DFT results

* amorphous Ga-Zn oxide (Ga:Zn = 1:2), H on metal at an O vacancy holding one H (charge -1; with two electrons trapped on metals): HSE06 on r2SCAN geometries (remark: such values missed their lab check, which had only other elements; a learned potential made the glass; some sites may ionize in a larger cell; some sites include a lasting rearrangement of the glass; most sites are probably less stable than at charge +1) size of the quadrupole coupling C_Q of ²H (mean over 23 sites) 0.069 MHz, size of the quadrupole coupling C_Q of ²H (lowest of 23 sites) 0.030 MHz, size of the quadrupole coupling C_Q of ²H (highest of 23 sites) 0.092 MHz, scatter (1σ) of the size of the quadrupole coupling C_Q of ²H (over 23 sites) 0.014 MHz, size of the quadrupole coupling C_Q of ²H (mean over the 5 sites where it's bonded to 1 Ga) 0.077 MHz, size of the quadrupole coupling C_Q of ²H (mean over the 5 sites where it's bonded to 1 Ga and 1 Zn) 0.080 MHz
* amorphous In-Ga-Zn oxide (In:Ga:Zn = 1:3:2), hydroxyl's H at interstitial H (charge +1): HSE06 on r2SCAN geometries (remark: such values missed their lab check, which had only other elements; a learned potential made the glass; some sites include a lasting rearrangement of the glass) size of the quadrupole coupling C_Q of ²H (mean over the 3 sites where its O is bonded to 1 Ga and 2 Zn) 0.200 MHz, size of the quadrupole coupling C_Q of ²H (mean over the 6 sites where its O is bonded to 1 In and 1 Ga) 0.243 MHz, size of the quadrupole coupling C_Q of ²H (mean over the 4 sites where its O is bonded to 1 In, 1 Ga and 1 Zn) 0.261 MHz, size of the quadrupole coupling C_Q of ²H (mean over the 3 sites where its O is bonded to 1 In and 1 Zn) 0.247 MHz, size of the quadrupole coupling C_Q of ²H (mean over the 5 sites where its O is bonded to 1 In and 2 Zn) 0.257 MHz
* In-Ga-Zn oxide (amorphous, 5:1:6 metal atomic ratio), H on metal at an O vacancy holding two H (charge 0): HSE06 on r2SCAN geometries (remark: such values missed their lab check, which had only other elements; a learned potential made the glass; some sites include a lasting rearrangement of the glass) size of the quadrupole coupling C_Q of ²H (mean over 12 sites) 0.060 MHz, size of the quadrupole coupling C_Q of ²H (lowest of 12 sites) 0.041 MHz, size of the quadrupole coupling C_Q of ²H (highest of 12 sites) 0.087 MHz, scatter (1σ) of the size of the quadrupole coupling C_Q of ²H (over 12 sites) 0.018 MHz
* amorphous In-Zn-O with In:Zn = 5:1, hydroxyl's H at interstitial H (charge -1; with two electrons trapped on metals): HSE06 on r2SCAN geometries (remark: such values missed their lab check, which had only other elements; a learned potential made the glass; most sites may ionize in a larger cell; some sites aren't minima in HSE06; most sites include a lasting rearrangement of the glass; most sites are probably less stable than at charge +1) size of the quadrupole coupling C_Q of ²H (mean over the 4 sites where its O is bonded to 1 In and 1 Zn) 0.232 MHz
* In-Ga-Zn oxide (amorphous, 1:4:1 metal atomic ratio), H on metal at an O vacancy holding one H (charge -1; with two electrons trapped on metals): LAK on r2SCAN geometries (remark: such values missed their lab check, which had only other elements; a learned potential made the glass; some sites may ionize in a larger cell; some sites include a lasting rearrangement of the glass; most sites are probably less stable than at charge +1) size of the quadrupole coupling C_Q of ²H (mean over 26 sites) 0.073 MHz, size of the quadrupole coupling C_Q of ²H (lowest of 26 sites) 0.037 MHz, size of the quadrupole coupling C_Q of ²H (highest of 26 sites) 0.109 MHz, scatter (1σ) of the size of the quadrupole coupling C_Q of ²H (over 26 sites) 0.019 MHz, size of the quadrupole coupling C_Q of ²H (mean over the 8 sites where it's bonded to 1 Ga) 0.081 MHz, size of the quadrupole coupling C_Q of ²H (mean over the 7 sites where it's bonded to 2 Ga) 0.078 MHz